Calculated properties

- (11-20)-oriented SiC surface in #194, slab thickness = 8.6 Å: PET-OMat-S (machine-learned potential) surface energy 2.52 J/m2; vs experimental value: SiC (phase not stated): mean surface energy = 2.8 J/m² (ceramic)
- (11-20)-oriented PtTe surface in #166, slab thickness = 4.0 Å: WC work function 4.63 eV
- tetragonal CsAuBr3 perovskite in I4/mmm, Te substituting for Br (5-fold site), 1 in 18: r²SCAN net spin moment of the cell 1 μB, largest spin moment on one atom 0.315 μB
- MnFeGa2F10 in #12: GGA-PBE lattice constant a 10.07 Å, lattice constant b 3.787 Å, lattice constant c 10.07 Å, density 3.873 g/cm³, mean distance to the nearest neighbour 1.915 Å, β of the conventional cell 100.6 °
- NiPS in P213, Se substituting for S, 1 in 8: TPSS density of states within about 0.4 eV of the Fermi level 0.516 states/eV per atom
- (001)-oriented Al2Cu surface in #12, slab thickness = 13.5 Å: GGA-PBEsol (remark: doubtful: it includes the strain energy of another functional's geometry) surface energy 0.88 J/m2
- ZnSe in #129, nanosheet, 2 monolayers: HSE06@PBE electron affinity 3.42 eV; vs experimental value: ZnSe (F-43m): electron affinity = 4.09 eV (300 K)
- WC-type TaC in #187, V_{C}[0], supercell of 36 atoms, under tantalum-rich conditions: r2SCAN+SOC (remark: doubtful: it includes the strain energy of another functional's geometry) defect formation energy 0.31 eV
- (10-10)-oriented Ga5AlN6 surface in #157, slab thickness = 14.3 Å: PBEsol+D3(BJ) (remark: doubtful: it includes the strain energy of another functional's geometry) surface energy 2.37 J/m2
- (11-20)-oriented NbP surface in #187, slab thickness = 6.6 Å: LDA density of states within about 0.2 eV of the Fermi level 0.685 states/eV per atom
- GaTeCl in #58, nanosheet, 2 monolayers: SCAN ionization energy 6.80 eV
- (11-20)-oriented wurtzite BP surface, slab thickness = 11.2 Å: GGA-PBE ionization energy 5.44 eV
- (11-20)-oriented wurtzite CuCl surface in #186, slab thickness = 7.7 Å: GGA-PBE electron affinity 3.62 eV
- (001)-oriented SbTe2I surface in #51, slab thickness = 5.7 Å: GGA-PBEsol computed band gap 0.00 eV
- (010)-oriented SnSiO4 surface in #65, slab thickness = 6.4 Å: HSE06@PBE computed band gap 3.35 eV
- SnGeTe2 in Cm, In substituting for Sn, 1 in 9: r²SCAN (remark: doubtful: the cells may differ in a second way, such as a distortion that only some of them made, so their differences needn't come from the stated change) lattice constant a 7.913 Å, lattice constant b 4.305 Å, lattice constant c 7.573 Å, mean distance from the doped site to its 6 nearest neighbours 3.184 Å, change in volume per atom -0.841 %